rVV10 gives VPt<sub>2</sub>S<sub>6</sub> (C2/m) an average of the 6 shortest interatomic distances from the V site of 2.421 Å.
DFT (PBEsol) gives UV2O6 (C2/m) an average of the 6 shortest interatomic distances from the V site of 1.939 Å.
r2SCAN meta-GGA predicts that SnV<sub>2</sub>O<sub>6</sub> (C2/c) has an average of the 6 shortest interatomic distances from the V site of 1.917 Å.
r²SCAN+D3(BJ) predicts that Zr2VS4Se2 (Cm) has an average of the 6 shortest interatomic distances from the V site of 2.480 Å.
r²SCAN+rVV10 gives PtVS<sub>3</sub>Se (Pm) an average of the 6 shortest interatomic distances from the V site of 2.415 Å.
r²SCAN+D3(BJ) gives V<sub>3</sub>TiSSe<sub>7</sub> (Pm) an average of the 6 shortest interatomic distances from the V site of 2.484 Å.
DFT (PBEsol) gives VTi<sub>4</sub>Se<sub>8</sub> (C2/m) an average of the 6 shortest interatomic distances from the V site of 2.498 Å.
rev-vdW-DF2 gives Sn<sub>2</sub>VS<sub>2</sub>Te<sub>2</sub>Se<sub>2</sub> (C2/m) an average of the 6 shortest interatomic distances from the V site of 2.584 Å.
r2SCAN meta-GGA predicts that VLa<sub>4</sub>P<sub>2</sub>Se (P2/m) (remark: not the ground state) has an average of the 6 shortest interatomic distances from the V site of 3.169 Å.